DFT results

the elementary step SiH2OC(CH3)(CHC(CH3)(O))* → acac* + SiH2* over the Co/Si-terminated CoSi2(110) slab (acac: acetylacetonate) was studied in rev-vdW-DF2, where its O-Si separation at the saddle point for the dissociating bond equals 2.55 Å, its ν_imag of the transition state (magnitude, slab frozen) equals 130 cm^-1, its Bader charge on the adsorbate in the transition state (net) equals -1.79 e and its zero-point energy correction to the forward activation energy equals -0.04 eV.